Simulation summary

Al₅Cu (space group P2/m) was studied in LDA, where its volume equals 14.9 Å³ per atom.
Within PBEsol, Zr2Si3Ge (space group Pm) is found to have a volume of 16.7 Å³ per atom.
C11b Cr2Al (space group I4/mmm) was studied in PBEsol, where its lattice constant a equals 2.926 Å, its lattice constant c equals 8.581 Å, its density equals 5.920 g/cm³, its mean distance to the nearest neighbour equals 2.438 Å and its shortest distance between two atoms equals 2.353 Å. As measured, it has a = 3, c = 8.63 Å (C11) and a density of 5.633 g/cm³ (X-ray).
wurtzite magnesium telluride(101̄0) (t_film = 12.0 Å) was studied in WC (remark: doubtful: it includes the strain energy of another functional's geometry), where its surface energy equals 0.32 J/m².
Within PBE+D3(BJ), ordered NbMoSe₃Te₀.₅S₀.₅ (space group P3m1) is found to have an energy of formation of -0.74 eV per atom.
ordered GaP₀.₆As₀.₄(112̄0) (space group R3m) (t_film = 4.0 Å) was studied in r2SCAN, where its ionization potential equals 5.68 eV.
Within PBE, w-boron nitride(112̄0) (t_film = 3.8 Å) (remark: doubtful: it includes the strain energy of another functional's geometry) is found to have a surface energy of 2.69 J/m².
A sheet of Pb4I7Br was studied in PBEsol, where its theoretical band gap equals 2.45 eV.
Al₂GaAs₂Sb(112̄0) (space group P3m1) (t_film = 8.3 Å) was studied in HSE06, where its theoretical band gap equals 1.49 eV.
Within PBE, WMgSrBaO₆ (space group F4̄3m) (remark: doubtful: the cell and its end members may not have kept one structure) is found to have an energy of mixing from Ba2MgWO6 and Sr2MgWO6 in the Fm-3m structure of 6.698 meV/atom.
Within PET-MAD-S 1.6 (machine-learned potential), Mg₃SbAs (space group C2/m) is found to have a shear modulus (Hill average) of 19.77 GPa, a Young's modulus (Hill average) of 52.20 GPa, a highest zone-centre vibration of the computed cell of 325.3 cm⁻¹, a Poisson's ratio (Hill average) of 0.321, a longitudinal speed of sound in a polycrystal of 4.450 km/s and a transverse speed of sound in a polycrystal of 2.287 km/s.
ordered Sc₀.₁₂₅Ga₀.₁₂₅Al₀.₇₅N (space group P1) was studied in LDA, where its volume equals 10.8 Å³ per atom.
Within PBE, ZnBeS₂(112̄0) (space group R3m) (t_film = 7.2 Å) is found to have an ionization potential of 6.33 eV.
Sn₂SiGe₃ (space group Cm) was studied in PET-MAD-S 1.6 (machine-learned potential), where its energy of formation equals 0.06 eV per atom.
Within PBEsol, a neutral S vacancy (site 2 of 2) in Cd₃S₂Se (space group P3m1) (supercell of 24 atoms) is found to have a theoretical widest gap near the Fermi level of 0.940 eV and a theoretical gap between filled and empty levels of 0.940 eV.
Within PBE+D3, a 2D sheet of BiSbSeTe₂ (space group R3m) (1L nanosheet) (remark: doubtful) is found to have an ionization potential of 5.13 eV.
A 2D sheet of ordered GeI₁.₂₅Br₀.₇₅ was studied in HSE06 (remark: doubtful: it includes the strain energy of another functional's geometry), where its energy of mixing from GeI2 and GeBr2 as such sheets equals 4.251 meV/atom.
A (110) slab of CuAu (~10 Å thick, outermost Au replaced by Ti) was studied in PBE, where its work function equals 3.97 eV.
Within r2SCAN, the (100) surface of ThSiO4 (space group I41/amd) (10.7 Å film) is found to have an ionization potential of 7.13 eV.
CoSn2 (space group I4/mcm) was studied in PBE, where its lattice constant a equals 6.377 Å, its lattice constant c equals 5.485 Å, its density equals 8.824 g/cm³, its mean distance to the nearest neighbour equals 2.744 Å and its shortest distance between two atoms equals 2.743 Å. As measured, it has a = 6.361, c = 5.45 Å (tetragonal).
ordered In₀.₅Al₀.₅P₀.₅As₀.₅(112̄0) (space group R3m) (t_film = 4.1 Å) was studied in HSE06@PBE, where its electron affinity equals 3.38 eV.
Within LAK, WMo₂O₉ (space group P3̄m1) (remark: doubtful: it includes the strain energy of another functional's geometry) is found to have an energy of mixing from WO3 and MoO3 in the Pm-3m structure of 1.285 meV/atom.
bcc elemental iron(110) (space group Im3̄m) (t_film = 5.9 Å) was studied in EAM (force field), where its surface energy equals 1.65 J/m². In experiments on Fe (Im-3m), the mean surface energy is 2.17 J/m².
Within PBE, the (0001) surface of α-quartz SiO2 (space group P3221) (11.0 Å film) is found to have an ionization potential of 8.39 eV. As measured, SiO2 (amorphous) has an ionisation energy of 9.4 eV.